At the r²SCAN level, As3In4P in Amm2 shows a calculated minimum direct energy gap of 0.275 eV. At the GLLB-SC level, PbPtTi in F-43m shows a calculated minimum direct energy gap of 1.744 eV. At the GW (G0W0 from HSE06) level, KYHfTiO6 in F-43m (at 4 GPa) shows a calculated minimum direct energy gap of 4.366 eV. At the HSE06 level, Al2O4Zn spinel (shear strain of +4.5% between the [001] and [110] directions) shows a calculated minimum direct energy gap of 5.730 eV, a harmonic average of the effective mass of holes over crystal directions of 0.908 m_0, a strain energy of 8.988 meV per atom and a tangential stress of 6.768 GPa. According to DD-RSH-CAM, I4Na2Pb in Imma has a calculated minimum direct energy gap of 2.156 eV. According to evGW@r2SCAN, C3H5NTe2 in P-1 (at 2 GPa) has a calculated minimum direct energy gap of 3.992 eV. At the evGW@r2SCAN level, Cl6CsHgIn in P312 shows a calculated minimum direct energy gap of 6.122 eV. According to revPBE0, H4Si in I-43m ((111)-plane biaxial strain: -0.8%) has a calculated minimum direct energy gap of 9.204 eV.